formula, symmetry, theory, shear modulus (isotropic average) [GPa], E_iso [GPa], isotropic Poisson ratio ν, elastic constant C11 [GPa], elastic constant C12 [GPa], elastic constant C13 [GPa], expt.
zirconium germanate (ZrGeO4), I41/a, B3LYP, 95.6, 250, 0.306, 408, 171, 132, -
α-hafnium, -, revPBE, 55.8, 142, 0.271, 177, 66.8, 63.7, "shear modulus = 56 GPa (hcp, polycrystal, 298 K), Young's modulus = 137 GPa (A3), Poisson's ratio = 0.26 (293 K), C11 = 188.1 GPa (hexagonal, single crystal, 298 K), C12 = 77 GPa (hexagonal, single crystal, 298 K), C13 = 66.1 GPa (single crystal, 298 K)"